First-principles data

Compound; System; Method; Average Mo–O_carbonyl distance [Å]; Average molybdenum–water bond length [Å]; Number of H-bonds donated by the solute to the outer waters; Number of H-bonds accepted by the solute from the outer waters
aqueous [Mo(C5H7O2)(H2O)4]²⁺; "octahedral, quartet, ligand bound by 2 carbonyl O; ligand, in any protonation state: acetylacetonate"; B3LYP-D4/C-PCM with 12 explicit outer waters; 2.065; 2.142; 8; 2